| crystal | symmetry | system | method | remark | result |
|---|---|---|---|---|---|
| monoclinic hafnium dioxide | - | silicon-niobium pair (Si_Hf–Nb_Hf), ground-state structure at each charge state q | DD-r2SCAN | not checked against measurements | lowest eigenvalue of the elastic dipole tensor in charge state +1, with the Fermi level at the VBM (positive for lattice expansion) -22.3 eV; P_2 (principal elastic dipole components ordered P_1 ≤ P_2 ≤ P_3, positive = expansive), q = +1, E_F = E_VBM -4.0 eV; largest principal value of the elastic dipole tensor in charge state +1 with the Fermi level at the VBM (positive for lattice expansion) -0.3 eV |
| alpha-aluminium oxide | R-3c, #167 | hydrogen-calcium pair (H_i–Ca_Al), ground-state structure at each charge state q | DD-r2SCAN | the supercell may bias an open shell's anisotropy; not checked against measurements | lowest eigenvalue of the elastic dipole tensor in charge state +1, with the Fermi level at the VBM (positive for lattice expansion) 18.0 eV; P_2 (principal elastic dipole components ordered P_1 ≤ P_2 ≤ P_3, positive = expansive), q = +1, E_F = E_VBM 25.2 eV; largest principal value of the elastic dipole tensor in charge state +1 with the Fermi level at the VBM (positive for lattice expansion) 30.4 eV |
| β-Ga2O3 | C2/m | Fe on Ga's site next to Zn on Ga's site, in its lowest form at each charge | r2SCAN meta-GGA | the spin is unsure; the supercell may bias an open shell's anisotropy; not checked against measurements | lowest eigenvalue of the elastic dipole tensor in charge state +1, with the Fermi level at the VBM (positive for lattice expansion) -2.8 eV; P_2 (principal elastic dipole components ordered P_1 ≤ P_2 ≤ P_3, positive = expansive), q = +1, E_F = E_VBM -1.8 eV; largest principal value of the elastic dipole tensor in charge state +1 with the Fermi level at the VBM (positive for lattice expansion) 0.2 eV |
| monoclinic zirconium oxide | - | hydrogen-yttrium pair (H_i–Y_Zr), ground-state structure at each charge state q | HSE06 hybrid DFT | the pair may not be bound; not checked against measurements | lowest eigenvalue of the elastic dipole tensor in charge state -2, with the Fermi level at the VBM (positive for lattice expansion) 8.4 eV; P_2 (principal elastic dipole components ordered P_1 ≤ P_2 ≤ P_3, positive = expansive), q = -2, E_F = E_VBM 10.3 eV; largest principal value of the elastic dipole tensor in charge state -2 with the Fermi level at the VBM (positive for lattice expansion) 20.1 eV |
| 4H-carborundum | - | nitrogen-nitrogen pair (N_i–N_C), ground-state structure at each charge state q | HSE06 hybrid DFT | the pair may not be bound; not checked against measurements | lowest eigenvalue of the elastic dipole tensor in charge state +2, with the Fermi level at the VBM (positive for lattice expansion) 2.5 eV; P_2 (principal elastic dipole components ordered P_1 ≤ P_2 ≤ P_3, positive = expansive), q = +2, E_F = E_VBM 7.0 eV; largest principal value of the elastic dipole tensor in charge state +2 with the Fermi level at the VBM (positive for lattice expansion) 23.2 eV |
| zinc-blende GaAs | F-43m | Te on As's site next to a vacancy of Ga, in its lowest form at each charge | DD-r2SCAN | the spin is unsure | algebraically smallest eigenvalue of P_ij, the elastic dipole tensor, in the 0 charge state (positive if the crystal expands) -2.6 eV; P_2 (q = 0), elastic dipole tensor eigenvalue with P_1 ≤ P_2 ≤ P_3 (positive for expansion) -2.4 eV; P_1 in the 0 charge state (elastic dipole principal values ordered P_1 ≥ P_2 ≥ P_3, positive for dilatation of the crystal) 2.3 eV |
| diamond cubic elemental silicon | Fd-3m, #227 | sulfur-boron pair (S_Si–B_Si), ground-state structure at each charge state q | r2SCAN meta-GGA | - | lowest eigenvalue of the elastic dipole tensor in charge state +1, with the Fermi level at the VBM (positive for lattice expansion) -10.5 eV; P_2 (principal elastic dipole components ordered P_1 ≤ P_2 ≤ P_3, positive = expansive), q = +1, E_F = E_VBM -10.5 eV; largest principal value of the elastic dipole tensor in charge state +1 with the Fermi level at the VBM (positive for lattice expansion) 0.6 eV |